At the HSE06-D3(BJ)//r²SCAN+rVV10 level, the etch step (*O)2Si(OH)2 + FNO(g) → (*O)2SiF(OH) + OH(NO)(g) (FNO replacing OH) on OH-covered SiO2 (0001) surface (α-quartz model) with 9.7 silanediol-type hydroxyls per nm², counted as OH (surface unit cell of 1.44 nm²) (remark: r2SCAN+rVV10 missed its lab check on barriers; a lower path may exist) shows an activation barrier (from the adsorbed state) of 0.61 eV, a transition-state energy (relative to the separated reactants) of 0.42 eV, a reverse barrier (from the adsorbed products) of 1.04 eV and an overall barrier (largest rise from any state to a later one, desorption included) of 0.64 eV.